Simulation summary

Within DFT-PBE, P_{S} (next to 3 Ga) in GaInS2 (P-6m2) (P doping level: 6.25%) (remark: doubtful: the moment doesn't fit the electron count, so bands are partly filled on this k-mesh) is found to have a net spin moment of the cell of 0.562 μB and a largest spin moment on one atom of 0.084 μB.